First-principles data

Hf2ZrVN4 (Pmmm), on the lattice of Hf2ZrTiN4 | r²SCAN | mean nearest-neighbour distance: 2.216 Å | mean distance d_avg of the 6 nearest atoms from the V site: 2.217 Å
SrBO₃ (#1), using the BaBO₃ cell parameters | r²SCAN | mean nearest-neighbour distance: 1.614 Å | average first-shell bond length around the Sr site: 2.715 Å
Al₄Ga₃ZnSr₂ (#115), using the La₂ZnGa₃Al₄ cell parameters | r²SCAN | mean nearest-neighbour distance: 2.709 Å | mean distance d_avg of the 16 nearest atoms from the Sr site: 3.388 Å
CuNi₇ (#225), using the Ni₇Ag cell parameters | r²SCAN | mean nearest-neighbour distance: 2.524 Å | mean distance d_avg of the 12 nearest atoms from the Cu site: 2.524 Å
Ruddlesden–Popper Sr3Ti2O7 (I4/mmm), +0.75% shear strain between [100] and [001] | r²SCAN | mean nearest-neighbour distance: 2.109 Å | minimum first-shell coordination distance d_min of O: 1.947 Å | longest O bond length in the first coordination shell: 1.985 Å
PtPbF6 (R-3), on the lattice of PdPbF6 | r²SCAN | mean nearest-neighbour distance: 2.009 Å | mean distance d_avg of the 6 nearest atoms from the Pt site: 1.942 Å
AlTlPAs (#8), using the InAlPAs cell parameters | HSE06 | mean nearest-neighbour distance: 2.429 Å | mean distance d_avg of the 4 nearest atoms from the Tl site: 2.608 Å
rhombohedral AlLaO₃, [0001] axis strained by +1.6%, remaining dimensions unchanged | r²SCAN | mean nearest-neighbour distance: 2.035 Å | minimum first-shell coordination distance d_min of O: 1.913 Å | longest O bond length in the first coordination shell: 1.913 Å